[LAK on r2SCAN geometries] amorphous InGaZnO4 of low density (5.53 g/cm³), Ga atom (bonded to 4 O; 2.74 Å from the defect) at interstitial H (charge -1; as a hydroxyl; nearest metals Ga at 2.4 Å, In at 2.6 Å, In at 2.7 Å, Ga at 2.7 Å and Ga at 2.9 Å) (remark: such values missed their lab check; a learned potential made the glass; metals trap two of the electrons, and in HSE06 such forms are almost never as stable as charge +1; the sign means little, as η is near 1): ⁷¹Ga quadrupole coupling constant (C_Q) = 13.2 MHz